r2SCAN0 run on orthorhombic BaSiO3 finished: volume = 15.9 Å³/atom
an index that was given by hand run on Sc-Ru-Al compound ScRu2Al (Fm-3m, no. 225), gap: HSE06 (remark: with an index that was given by hand) finished: mask's difference in best focus between two pitches = 5.7 nm, thickness for an optical density of 3 at 193 nm = 44 nm, contrast of the mask's dense lines = 95.3 %, film's refractive index n at 193 nm = 2.20, film's extinction coefficient k at 193 nm = 2.39
BEEF-vdW against the same mixture relaxed again run on SrCo12B6 (R-3m), compare: mixture finished: energy in BEEF-vdW above the mixture of its competing phases = -2 meV per atom
Boltzmann equation in r2SCAN+U, with W's mass set to 52 run on WBO3 (R-3c, no. 167), temperature: 300, mass of: W, mass: 52.0 finished: mean width of the phonons, as a share of their frequency, at 300 K by the Boltzmann equation in r2SCAN+U, with one element's mass changed = 0.51 %, share of the lattice thermal conductivity that is tunnelling between modes at 300 K by the Boltzmann equation in r2SCAN+U, with one element's mass changed = 1.05 %, share of the heat-carrying phonons' scattering that is by four-phonon collisions at 300 K by the Boltzmann equation in r2SCAN+U, with one element's mass changed = 4.9 %, free path beyond which half of the heat is carried at 300 K by the Boltzmann equation in r2SCAN+U, with one element's mass changed = 70.9 nm
DFT-PBEsol run on YMn2Si2 (yttrium manganese silicide) (I4/mmm, no. 139) finished: largest spin polarisation along any direction of a current that phonons alone scatter = 0.00 %, size of the mean spin polarisation of a current that phonons alone scatter = 0.00 %, phonon-limited resistivity at 300 K along the best direction = 25.82 μΩ cm
r2SCAN+U run on WMoO6 (tungsten molybdenum oxide) (P-1, no. 2) finished: density = 5.92 g/cm³, energy above competing phases = 7 meV/atom
r2SCAN+U run on KFe3Ti3NbO12 (R3, no. 146) finished: volume = 10.8 Å³/atom
r2SCAN+rVV10 run on Bi2Br5Cl (Pm, no. 6) finished: volume = 34.4 Å³/atom
DFT-r2SCAN run on CaNb2O6 (calcium niobium oxide) (P-3, no. 147), (10-11) surface finished: surface energy = 0.67 J/m2
r2SCAN+rVV10 run on Cd2SbAs (P2_1/c, no. 14) finished: density = 6.69 g/cm³, energy above competing phases = 17 meV/atom, cohesive energy = 2.23 eV/atom
DFT-r2SCAN run on Sr17LaCoTi6Ge2O36 (I4mm, no. 107) finished: density = 5.32 g/cm³, energy above competing phases = 22 meV/atom, cohesive energy = 5.93 eV/atom
DFT-HSE06 run on CuBe2InSe4 (I-42m) finished: computed band gap = 2.23 eV